Relaxed structures from a DFT study of interstitial H in amorphous Ga-Sn-Zn oxide (Ga:Sn:Zn = 1:2:4)

They can include metastable forms and reference structures, such as a clean host or a free molecule. Learned potentials proposed many of the starting structures, and made any amorphous part.

A periodic cell (Ga10HO95Sn20Zn40, charge -1), relaxed in r2SCAN:
166
Lattice="12.6092 0 0 0 12.6092 0 0 0 12.6092" pbc="T T T"
O 10.425 5.778 0.009
O 1.704 6.437 0.047
Zn 3.572 9.499 0.222
Zn 6.946 4.122 0.323
O 3.683 11.403 0.347
Sn 8.544 6.777 0.352
O 12.436 9.528 0.441
O 9.264 9.996 0.431
O 8.226 0.621 0.556
Zn 6.448 12.302 0.619
Zn 9.63 11.884 0.675
O 7.099 8.152 0.932
Zn 10.751 3.365 1.064
O 12.431 4.443 1.145
Ga 2.232 12.224 1.073
O 4.64 6.464 1.164
O 12.181 1.618 1.369
Ga 2.847 6.61 1.484
Sn 4.445 2.373 1.631
Sn 1.207 2.892 1.632
O 3.01 3.93 1.612
O 2.566 1.31 1.665
Ga 11.409 6.055 1.692
O 2.579 8.586 1.68
O 6.38 3.059 1.759
O 7.892 5.432 1.759
O 5.244 0.547 1.899
O 9.75 7.408 1.94
O 6.329 10.712 1.965
Zn 7.843 1.795 2.155
Zn 10.024 9.363 2.159
Zn 6.02 5.853 2.322
O 0.047 7.262 2.282
Sn 0.565 9.269 2.279
O 1.416 11.146 2.327
O 9.668 2.497 2.448
O 9.916 11.925 2.628
Zn 10.892 0.988 2.724
Ga 6.761 8.896 2.689
O 10.588 5.18 3.094
O 2.433 5.996 3.191
O 8.409 9.635 3.3
Zn 3.326 9.386 3.361
O 11.54 9.675 3.37
Sn 8.902 6.239 3.524
O 5.04 8.57 3.509
Sn 5.559 11.949 3.468
O 7.456 0.446 3.611
O 4.219 2.724 3.59
O 1.264 3.309 3.558
Ga 3.078 4.288 3.593
O 7.105 7.211 3.659
Ga 8.476 11.481 3.782
O 12.282 0.4 3.936
O 5.024 5.309 3.914
O 3.715 11.191 3.915
Zn 0.924 6.753 4.012
Zn 1.395 12.024 4.017
Zn 9.914 3.572 4.108
O 1.535 8.86 4.124
Zn 11.317 11.359 4.34
Zn 0.324 2.066 4.613
O 8.349 4.601 4.562
Sn 5.085 7.114 4.907
O 6.686 10.891 4.867
Zn 6.523 4.484 5.026
O 9.834 7.386 4.966
O 5.199 0.526 5.138
Zn 9.068 9.136 5.121
O 2.436 0.734 5.175
O 11.246 2.821 5.182
O 9.597 11.07 5.25
Zn 7.055 1.213 5.501
Sn 4.095 2.206 5.509
O 3.005 3.88 5.483
O 0.427 11.078 5.574
O 3.194 7.039 5.708
O 0.033 7.099 5.683
Zn 3.666 11.858 5.743
Sn 0.475 9.101 5.838
H 1.827 0.993 5.908
O 5.965 2.914 5.992
O 6.199 6.032 6.216
O 8.575 1.174 6.541
Zn 2.567 5.366 6.471
O 5.282 8.462 6.504
O 7.903 8.845 6.599
O 0.547 1.703 6.747
O 10.674 4.978 6.746
Sn 10.771 6.99 6.69
Sn 6.382 10.195 6.745
Zn 9.23 12.01 6.915
Sn 11.901 3.32 6.956
O 11.417 8.983 7.079
O 4.614 11.133 7.172
Zn 0.133 12.252 7.179
O 3.816 1.628 7.422
O 0.805 4.618 7.432
Zn 3.423 7.982 7.381
Sn 6.991 7.258 7.578
O 1.523 9.093 7.561
O 8.895 6.558 7.694
O 10.95 12.159 7.8
Zn 6.092 3.058 7.896
O 7.604 11.332 7.939
Ga 9.333 4.725 8.034
O 1.916 12.204 8.02
Zn 8.791 1.834 8.31
O 7.9 3.64 8.321
O 3.166 5.866 8.26
Zn 4.813 0.153 8.367
O 10.568 2.976 8.392
Zn 2.903 10.627 8.526
Sn 2.027 1.592 8.594
O 11.441 6.953 8.663
O 6.594 8.916 8.781
O 6.321 1.279 8.95
O 6.313 6.063 9.045
Sn 12.473 8.73 8.964
O 3.788 8.877 9.057
Sn 1.299 5.372 9.193
Zn 8.26 9.844 9.221
Ga 4.569 5.466 9.442
O 5.119 3.713 9.48
O 1.328 7.33 9.624
O 4.459 11.27 9.721
O 9.978 10.204 9.845
O 0.007 10.571 9.751
Sn 10.874 12.034 9.784
O 9.062 0.61 9.887
O 9.531 4.945 9.94
Zn 7.265 12.302 9.891
O 12.14 1.049 9.994
Zn 7.476 4.807 10.125
Ga 5.411 9.682 10.056
Zn 10.993 3.36 10.23
O 3.671 1.251 10.251
O 12.246 4.987 10.44
Ga 2.951 7.92 10.403
O 2.343 4.473 10.554
Sn 10.688 6.426 10.609
Sn 5.598 2.137 10.705
O 4.105 6.576 10.806
O 7.085 10.524 10.762
O 11.778 8.115 10.94
Zn 2.802 2.739 11.221
O 9.131 7.665 11.223
O 7.369 3.04 11.278
Zn 4.059 12.244 11.317
O 6.009 0.314 11.471
O 2.13 9.177 11.462
Zn 8.786 1.651 11.596
Zn 10.312 9.344 11.578
Zn 0.672 10.618 11.588
O 5.083 8.955 11.729
O 10.581 2.511 11.897
O 7.05 5.773 11.875
O 10.984 12.135 11.889
Sn 12.288 1.131 11.988
Zn 0.918 4.783 12.045
Zn 5.48 7.044 12.134
O 1.103 2.677 12.159
Zn 0.674 7.945 12.23
O 1.186 12.376 12.161
O 4.508 2.82 12.261
Zn 7.347 9.721 12.454

A periodic cell (Ga10HO95Sn20Zn40, charge -1), relaxed in HSE06:
166
Lattice="12.6092 0 0 0 12.6092 0 0 0 12.6092" pbc="T T T"
O 10.429 5.795 0.008
O 1.702 6.426 0.065
Zn 3.562 9.496 0.21
Zn 6.951 4.121 0.331
O 3.671 11.398 0.337
Sn 8.543 6.774 0.358
O 12.464 9.527 0.442
O 9.291 9.996 0.432
O 8.229 0.624 0.562
Zn 6.443 12.327 0.638
Zn 9.631 11.885 0.683
O 7.105 8.161 0.921
Zn 10.766 3.327 1.055
O 12.427 4.421 1.143
Ga 2.228 12.211 1.074
O 4.632 6.451 1.164
O 12.173 1.6 1.349
Ga 2.846 6.605 1.494
Sn 4.439 2.369 1.637
Sn 1.198 2.856 1.609
O 2.986 3.899 1.601
O 2.561 1.297 1.656
Ga 11.41 6.043 1.683
O 2.576 8.581 1.685
O 6.37 3.045 1.752
O 7.888 5.439 1.755
O 5.228 0.548 1.92
O 9.734 7.405 1.939
O 6.327 10.727 1.987
Zn 7.849 1.798 2.163
Zn 10.018 9.351 2.167
Zn 6.018 5.884 2.34
O 0.033 7.268 2.266
Sn 0.572 9.268 2.274
O 1.436 11.133 2.343
O 9.678 2.502 2.458
O 9.911 11.931 2.635
Zn 10.894 0.985 2.726
Ga 6.76 8.907 2.675
O 10.588 5.205 3.096
O 2.414 5.971 3.188
O 8.4 9.647 3.3
O 11.55 9.678 3.346
Zn 3.33 9.386 3.365
O 1.239 3.274 3.527
Sn 8.904 6.251 3.521
O 5.045 8.557 3.503
Sn 5.562 11.95 3.478
O 7.455 0.445 3.614
O 4.201 2.742 3.586
Ga 3.003 4.25 3.578
O 7.126 7.231 3.648
Ga 8.473 11.485 3.784
O 5.05 5.337 3.936
O 3.743 11.179 3.935
O 12.268 0.402 3.951
Zn 0.902 6.76 3.991
Zn 1.373 12.024 4.026
Zn 9.931 3.598 4.105
O 1.524 8.856 4.125
Zn 11.305 11.347 4.332
Zn 0.312 2.064 4.639
O 8.357 4.621 4.553
Sn 5.096 7.126 4.912
O 6.686 10.916 4.888
Zn 6.534 4.51 5.042
O 9.821 7.388 4.98
O 5.196 0.551 5.12
Zn 9.035 9.133 5.12
O 2.429 0.739 5.166
O 11.263 2.873 5.205
O 9.588 11.068 5.247
Zn 7.054 1.223 5.497
Sn 4.1 2.222 5.502
O 2.965 3.858 5.469
O 0.407 11.06 5.573
O 3.219 7.027 5.712
O 0.015 7.108 5.67
Zn 3.68 11.887 5.744
Sn 0.472 9.093 5.834
H 1.838 0.992 5.908
O 5.957 2.931 5.999
O 6.218 6.074 6.22
Zn 2.609 5.351 6.476
O 5.277 8.489 6.487
O 8.563 1.171 6.553
O 7.888 8.861 6.614
Sn 10.772 7.002 6.691
Sn 6.37 10.205 6.746
O 0.538 1.719 6.753
O 10.686 5 6.784
Zn 9.222 12.007 6.911
Sn 11.91 3.341 6.978
O 11.433 8.974 7.08
O 4.622 11.153 7.175
Zn 0.121 12.243 7.182
O 3.794 1.628 7.395
Zn 3.424 8.003 7.358
O 0.803 4.622 7.458
O 1.52 9.083 7.543
Sn 7 7.275 7.585
O 8.895 6.579 7.69
O 10.937 12.151 7.81
Zn 6.128 3.04 7.908
O 7.59 11.325 7.94
Ga 9.337 4.76 8.048
O 1.911 12.205 8.011
Zn 8.847 1.851 8.303
O 7.93 3.647 8.327
O 3.174 5.826 8.267
Zn 4.784 0.174 8.386
O 10.601 2.988 8.414
Zn 2.913 10.636 8.524
Sn 2.008 1.592 8.572
O 11.415 6.983 8.671
O 6.585 8.907 8.781
O 6.307 1.28 8.963
O 6.325 6.066 9.033
Sn 12.495 8.709 8.953
O 3.784 8.875 9.041
Sn 1.318 5.365 9.204
Zn 8.249 9.852 9.213
Ga 4.592 5.462 9.427
O 5.153 3.716 9.494
O 1.344 7.32 9.598
O 12.603 10.535 9.738
O 4.457 11.259 9.725
Sn 10.862 12.029 9.785
O 9.063 0.609 9.881
O 9.539 4.977 9.946
O 9.954 10.228 9.868
Zn 7.261 12.304 9.882
O 12.16 0.988 9.992
Zn 7.475 4.801 10.133
Ga 5.407 9.676 10.053
O 3.69 1.252 10.241
Zn 10.986 3.421 10.251
O 12.25 5.022 10.441
Ga 2.972 7.915 10.39
O 2.314 4.448 10.566
Sn 10.695 6.449 10.619
Sn 5.597 2.135 10.713
O 4.092 6.546 10.79
O 7.067 10.515 10.762
O 11.798 8.109 10.938
Zn 2.799 2.718 11.222
O 9.145 7.672 11.248
O 7.362 3.035 11.287
Zn 4.08 12.247 11.316
O 2.132 9.159 11.444
O 6.021 0.32 11.475
Zn 8.785 1.642 11.591
Zn 10.346 9.352 11.577
Zn 0.686 10.605 11.566
O 5.037 8.912 11.691
O 10.59 2.499 11.878
O 7.06 5.777 11.879
O 10.968 12.142 11.883
Sn 12.286 1.109 11.971
Zn 0.919 4.777 12.051
Zn 5.463 7.02 12.126
O 1.09 2.648 12.153
Zn 0.693 7.942 12.231
O 1.167 12.357 12.178
O 4.502 2.784 12.27
Zn 7.419 9.693 12.418
